First-principles data

- rhombohedral ordered Ge₀.₄Sn₀.₆ (space group R3m), (0001) in-plane biaxial strain of +1.5%: PET-OMAD-S (machine-learned potential) mean atomic volume 30.4 Å^3/atom
- trigonal MgLaNi₂P₂ (space group P3̄m1): SevenNet-l3i5 (machine-learned potential) lowest Γ-point phonon frequency excluding acoustic modes (imaginary reported as negative) 99.46 cm^-1
- cubic Mn₂CoIn (space group F4̄3m), (111) in-plane biaxial strain of -1%: r²SCAN+rVV10 (remark: not the ground state) DOS near EF (about ±0.2 eV) 0.649 states/eV per atom, Fermi velocity averaged over the Fermi surface 3.488 10⁵ m/s, spin polarization around the Fermi energy -37.58 %, maximum atom-resolved spin moment 3.749 μ_B, E_strained − E_unstrained 1.710 meV/atom, avg. in-plane stress (+ = tension) -2.352 GPa
- tetragonal SrMgPtGe₂ (space group I4̄m2), (001) plane strained biaxially by +2.25%, remaining dimensions unchanged: r2SCAN (remark: without LO-TO splitting) highest Γ-point phonon frequency 276 cm^-1
- CdAgCl3 (space group P-31m), on the lattice of MgAgCl3: PBEsol static dielectric constant κ 7.8
- trigonal ordered SnS₁.₅Te₀.₅ (space group P3̄m1), (0001) in-plane biaxial strain of +1%: r²SCAN+D3(BJ) lattice parameter along the a axis 7.613 Å, lattice parameter c 6.204 Å, D_calc 4.918 g/cm³, mean nearest-neighbour (NN) spacing 2.655 Å, shortest S–neighbor distance in the first coordination shell 2.611 Å, largest S–ligand distance in the first coordination shell 2.613 Å
- tetragonal CoPd₂Ni (space group P4/mmm): r2SCAN (remark: doubtful: it relaxed to a cell whose proportions differ from the given one's by over 8%) mean atomic volume 13.2 Å^3/atom
- monoclinic Li₂Sc₂Se₃Te (space group C2): LDA calculated Eg (direct) 2.265 eV
- orthorhombic Ga₂AlN₂P (space group Imm2): PBEsol K0 140 GPa
- Hg3Cu (space group I4/mmm): r2SCAN (remark: without LO-TO splitting) highest Γ-point phonon frequency 102 cm^-1
- CsRbAg2Te2 (space group P-3m1), on the lattice of CsKAg2Te2: HSE06 calculated energy gap 1.41 eV
- cubic Cu₃AsS₄ (space group P4̄3m), under uniaxial strain of -1% in the [110] direction: LDA DOS near EF (about ±0.2 eV) 0.314 states/eV per atom